Simulation summary

formula  symmetry  system  method  remark  result
Mn2Co3Al  P-3m1, No. 164  -  PBEsol  -  formation energy -0.23 eV/atom
HfIrAg  Cmcm  -  SevenNet-0 (machine-learned potential)  doubtful: it relaxed to a cell whose proportions differ from the given one's by over 8%  bulk modulus 153 GPa
TaNbGe  P-62m, No. 189  -  LDA  -  density of states within about 0.2 eV of the Fermi level 0.915 states/eV per atom
Ti3MoCo2  P-3m1  -  PET-OMat-S (machine-learned potential)  -  volume 13.9 Å³/atom
MnPt3Ni4  P4/mmm, No. 123  -1% (001) biaxial strain  HSE06  not the ground state  density of states within about 0.2 eV of the Fermi level 0.357 states/eV per atom; spin polarisation near the Fermi level -38.68 %; largest spin moment on one atom 3.928 μB
LuHI2  P63/mmc, No. 194  with the lattice vectors of LaHI2  r2SCAN+D3(BJ)  -  hole mass (harmonic mean over directions) 1.675 m_e
tetramanganese nitride (Mn4N)  Pm-3m, No. 221  -  HSE06  -  calculated band gap 0.00 eV
BeCdHgSe3  Cm  -  GLLB-SC  -  electron effective mass 0.11 m_e
Lu3ScGe4  Cm, No. 8  +2% (010) biaxial strain  PBEsol  -  volume 20.5 Å³/atom
MnZn2WO6  P1  spins 120° spiral  PBEsol  -  magnetic moment 0.00 μB/atom
Mg3Y3RhCuZn  P-62c, No. 190  strained +3.38% in shear between [1-100] and [11-20]  PBEsol  -  density of states within about 0.4 eV of the Fermi level 0.716 states/eV per atom; energy relative to the unstrained cell 1.810 meV/atom; shear stress 0.850 GPa
Ga6As3P2Sb  Cm, No. 8  +2% [001] uniaxial strain  r²SCAN  -  calculated band gap 0.29 eV